DFT results

1. amorphous indium-gallium oxide (1:1 In:Ga), O atom (bonded to 2 In and 2 Ga at 1.90 to 2.15 Å), non-defective cell, melt-quench realization 2: r2SCAN with semicore states (remark: such values missed their lab check; a learned potential made the glass) quadrupole coupling C_Q of ¹⁷O 1.71 MHz
2. gas-phase negative ion formation via e⁻ + GeFI2 → GeI2 + F⁻: CCSD(T)//ωB97X-D3(BJ) (remark: not checked against measurements) thermochemical threshold energy at 0 K 0.10 eV
3. the aqueous cleavage of the Si-O bond of SiF3-OSi(CH3)3 (a cluster model of a silylated oxide or low-k film) by HF, 3 further explicit waters, etchant at 1 mol/L, associative path: PBE0-D3(BJ)/SMD//B3LYP-D4 (remark: this method missed its lab check) Gibbs energy barrier at 25 °C (largest rise from the reactants or any minimum reached first) 49.2 kJ/mol, log10 of the Eyring rate per bond in s⁻¹ (25 °C, 1 mol/L of etchant) 4.2
4. pseudomorphic Hf on Nb(100): r2SCAN+rVV10 biaxial misfit strain (positive if stretched) (against fcc (100) at the same volume per atom) 4.6 %
5. amorphous SiO2 surface with 4.1 OH groups per nm², band of the antisymmetric C-H stretch of CH3 bonded to C (6 modes per cell) at the reacting site after the step O-H* + Hf(NEtMe)4 → O-Hf(NEtMe)3* + HNEtMe, cell area 1.5 nm²: r2SCAN+rVV10 (remark: not checked against measurements; one small patch, and a learned potential made the glass; the product may have lower forms) infrared intensity (per cell, field normal to the surface) 43 km/mol
6. N_O defect in amorphous In2O3, E_F = E_C, relative to ½N2 and ½O2, O site with In neighbors at 2.09, 2.14, 2.21 and 2.27 Å in the pristine host: DD-PBE0 (remark: a learned potential made the glass; not checked against measurements, and a related check on crystals missed; one site in one model) formation energy (charge +1) 5.38 eV, formation energy (charge -1) 4.21 eV
7. product complex of the gas-phase protolysis Ir(EtCp)(chd) + CH3OH → Ir(CH3O)(chd) + EtCpH, singlet; EtCpH: 1-ethylcyclopentadiene, chd: 1,3-cyclohexadiene: ωB97X-D3(BJ) Ir-C distance (bond that the reaction breaks) 2.21 Å, Ir-C Mayer bond order (bond that the reaction breaks) 1.11, H-O distance (bond that the reaction breaks) 4.60 Å, H-O Mayer bond order (bond that the reaction breaks) 0.00, Ir-O distance (bond that the reaction forms) 1.94 Å, Ir-O Mayer bond order (bond that the reaction forms) 0.79
8. α-Al2O3 (R-3c), Ge on Al's site next to interstitial H, charge +1, spin 1/2, about C1 symmetry, nucleus: O with 3 Al at 1.87 to 1.94 Å and 1 Ge at 2.14 Å, 2.14 Å from the atom with the most spin: PBEsol on HSE06 geometries (remark: this charge is never the stable one) isotropic ¹⁷O hyperfine coupling a -69.6 MHz, axial ¹⁷O hyperfine coupling b (A∥ = a + 2b) -13.3 MHz, quadrupole coupling eQVzz/h of ¹⁷O 2.21 MHz, net spin on the atom (in its Voronoi cell) 0.087 electrons
9. boron–silver neutral-atom pair in isolation, lowest electronic state found, relative to the separated-atom limit: scalar-relativistic r2SCAN (remark: not checked against measurements) interaction energy (0.125 Å apart) 10715.0 eV, interaction energy (0.15 Å apart) 7780.8 eV, interaction energy (0.2 Å apart) 4605.3 eV, interaction energy (0.25 Å apart) 2924.0 eV, interaction energy (0.3 Å apart) 1921.7 eV, interaction energy (0.35 Å apart) 1307.9 eV
10. CH3NH_ad → CH3_ad + NH_ad on NiSi(010) (Ni/Si-term., b < a < c): harmonic transition-state theory on r2SCAN+rVV10//rev-vdW-DF2 (remark: the same calculation in rev-vdW-DF2 missed its lab check on barriers) log10 of the forward rate constant in s⁻¹ (200 °C) -6.0, log10 of the forward rate constant in s⁻¹ (300 °C) -2.7, log10 of the forward rate constant in s⁻¹ (400 °C) -0.3, log10 of the backward rate constant in s⁻¹ (300 °C, per site at unit coverages) -12.8
11. H interstitial in an Ru(0001)/amorphous HfO2/Ru(0001) stack, at a depth of 3.2 Å into the electrode from interface 1, 10.5×10¹³ cm⁻²: HSE06 hybrid DFT (remark: one site in one model; run without spin; only its sign was checked against measurements) shift of the electron barrier (positive if the effective work function rises) 0.00 eV
12. amorphous InGaZnO4, O atom (neighbours Zn at 1.94 Å (which has 5 O), Zn at 2.00 Å (4 O), In at 2.06 Å (5 O), Zn at 2.20 Å (6 O); 3.27 Å from the defect) at an O vacancy holding one H (charge -1; as H on metal; the missing O was bonded to 3 In and 1 Ga; nearest metals In at 2.1 Å, In at 2.3 Å, Ga at 2.4 Å, In at 2.6 Å and Ga at 3.7 Å): r2SCAN meta-GGA (remark: such values missed their lab check; a learned potential made the glass; metals trap two of the electrons, and in HSE06 such forms are almost never as stable as charge +1) quadrupole coupling C_Q of ¹⁷O -3.52 MHz, field-gradient asymmetry η 0.63
13. amorphous TiO2 surface of 4.1 OH/nm² carrying the O-MoO2Cl* product of the MoO2Cl2 step O-H* + MoO2Cl2 → O-MoO2Cl* + HCl, reaction MoO2Cl* + H2 → MoHOCl(OH)*, in-plane cell area 1.46 nm², pressure of the gas 10 Pa: transition-state theory on rev-vdW-DF2//r2SCAN+rVV10 (remark: not checked against measurements; one patch of a glass that a learned potential made; the precursor's own reaction is doubtful; with estimated vibrations) log10 of the rate constant of the reaction from the adsorbed state in s⁻¹ (250 °C) -5.6
14. gas-phase dissociative electron attachment e⁻ + GeMeCl2 → GeMeCl⁻ + Cl: CCSD(T)//ωB97X-D3(BJ) (remark: not checked against measurements) thermochemical threshold energy at 0 K 1.55 eV
15. B-Nb2O5, As_Nb defect: HSE06 hybrid DFT (remark: a further charge may be stable) lowest stable charge -2 e
16. P21/c Hf0.5Zr0.5O2 with 18.8% of the cations replaced by Y, charge-balanced by O vacancies at 4.69% site concentration, σ = 0, single SQS configuration, Hf13Zr13Y6O61: HSE06 hybrid DFT (remark: not checked against measurements) mean optical permittivity 4.18
17. interstitial C at the coincidence interface of Si-terminated CoSi2(111) with N-terminated wurtzite AlN(000-1), one solute atom per 1.10 nm², matched at 9:13 surface cells, rotated by 13.9°, AlN strained by 0.7% and 0.7%: RPBE (remark: the same calculation in r2SCAN missed its lab check; an idealized interface, with no sites tried inside the AlN; the conductor would break within itself first) Rice-Wang change in the work of separation per solute atom (negative if embrittling) (solute on the CoSi2 fracture surface) 0.84 eV
18. HCl on Al-terminated gamma-TiAl(110): optB88-vdW//rev-vdW-DF2 (remark: the same calculation in rev-vdW-DF2 missed its lab check on binding energies) harmonic free energy of adsorption at 10 Pa (200 °C) 0.67 eV, harmonic free energy of adsorption at 10 Pa (300 °C) 0.87 eV, harmonic free energy of adsorption at 10 Pa (400 °C) 1.05 eV
19. cubic ScAl3 (#221), migration of the sulfur interstitial, S2 atmosphere at 1 bar, treated as a dilute solid solution with no compound precipitation: r2SCAN+rVV10 + harmonic transition-state theory on rescaled r2SCAN geometries and vibrations (remark: not checked against measurements) log10 of the permeability in atoms/(m s) (100 °C) -12.8, log10 of the permeability in atoms/(m s) (400 °C) 0.7, log10 of the permeability in atoms/(m s) (800 °C) 7.1
20. formation of the InBr⁺/I⁻ ion pair in electron collisions with free InBrI molecules: ωB97M-V//ωB97X-D3(BJ) (remark: not checked against measurements) thermochemical threshold energy at 0 K 7.12 eV
21. the gas-phase reaction SiPh(OMe)3 + H2O → Si(OH)(OMe)3 + C6H6: CCSD(T)//PBE0-D3(BJ) (remark: not checked against measurements; the barrier from the reactants' complex may be much higher) activation enthalpy at 298 K (one step, from separated reactants) 154.3 kJ/mol
22. β-Si3N4(0001) with 6.0 F and 6.0 NH per nm², etch step (*N)2(*NH)SiF + CH3F(g) → (*N)2SiF2 + *NH(CH3) (CH3F breaking the Si-N back bond (to *NH)), 1.50 nm² cell: transition-state theory on HSE06-D3(BJ)//r2SCAN+rVV10 (remark: r2SCAN+rVV10 missed its lab check on barriers; a lower path may exist) log10 of the rate of crossing the barrier in s⁻¹ (from the gas at 1 Torr, per free site, 25 °C) -61.6, log10 of the rate of crossing the barrier in s⁻¹ (from the gas at 1 Torr, per free site, 250 °C) -34.6, log10 of the rate of crossing the barrier in s⁻¹ (from the gas at 1 Torr, per free site, 600 °C) -20.0, log10 of the rate constant of crossing the barrier in s⁻¹ (from the adsorbed state, 25 °C) -56.4, log10 of the rate constant of crossing the barrier in s⁻¹ (from the adsorbed state, 250 °C) -27.6, log10 of the rate constant of crossing the barrier in s⁻¹ (from the adsorbed state, 600 °C) -12.2
23. CH3C(O)CHCHCHCH on the (211) surface of rhodium: rev-vdW-DF2 (remark: this method missed its lab check) formation energy (against CH4(g), H2O(g) and H2(g)) 4.53 eV
24. BaZrO3 (4H), at equilibrium lattice parameters: DFT (PBEsol) (remark: not checked against measurements; the 4H hexagonal cell's phonons weren't tested) energy relative to the perovskite phase 611.0 meV per formula unit